Computed values

Calculations on Mg3Cu2ZnSi2 [P3m1] with DFT-HSE06 yield an electronic density of states near the Fermi level (within about 0.2 eV) of 0.266 states/eV per atom. Calculations on cubic Ra2YMoO6 [Fm-3m] (-0.75% biaxial strain in the (001) plane) with r2SCAN+rVV10 yield an electronic density of states near the Fermi level (within about 0.2 eV) of 0.375 states/eV per atom, a total energy per atom referenced to zero strain of 1.753 meV per atom and an average in-plane stress (σxx + σyy)/2 (tensile > 0) of -2.550 GPa. Calculations on Y2Pt2Sn [Immm] with SOGGA yield an electronic density of states near the Fermi level (within about 0.2 eV) of 0.667 states/eV per atom, an unscreened plasma energy averaged over polarisation directions of 4.059 eV and a directionally averaged resistivity–mean free path product of 15.72 10⁻¹⁶ Ω m². Calculations on orthorhombic Ti2Ga3N5 [Imm2] (on the lattice of Sc2Ga3N5) with rev-vdW-DF2 yield an electronic density of states near the Fermi level (within about 0.2 eV) of 0.410 states/eV per atom. Calculations on orthorhombic Ca2PdNiZn [Imm2] (at 20 GPa) with DFT-HSE06 yield an electronic density of states near the Fermi level (within about 0.2 eV) of 0.336 states/eV per atom. With DFT-r2SCAN, we obtain for tetragonal HfIrAuSn [I-4m2] an electronic density of states near the Fermi level (within about 0.2 eV) of 0.331 states/eV per atom and an average band velocity magnitude at EF of 3.092 10⁵ m/s. Calculations on tetragonal Y3Co2Ga [P4/mmm] (-2.25% biaxial strain in the (001) plane, other dimensions held) with LDA (VWN) yield an electronic density of states near the Fermi level (within about 0.2 eV) of 0.667 states/eV per atom, a spin polarisation in the vicinity of the Fermi level of 2.66 % and a maximum local spin moment of 0.500 μB. Calculations on trigonal Ti3S2Se4 [P-3m1] with r2SCAN+D3(BJ) yield an electronic density of states near the Fermi level (within about 0.2 eV) of 0.235 states/eV per atom.